{"formula": "LaPt4Si", "sg": "Cmmm", "xc": "DFT (PBEsol)", "reflectance at 589 nm [%]": 61.20, "refractive index at 589 nm": 2.530, "extinction coefficient at 589 nm": 3.691, "extinction coefficient at 193 nm": 1.622, "lowest optical phonon at the zone centre (negative if imaginary) [cm⁻¹]": 50.79}
{"formula": "Mo3Si5Ge", "sg": "C2", "xc": "PET-MAD-S 1.6 (machine-learned potential)", "volume [Å³ per atom]": 14}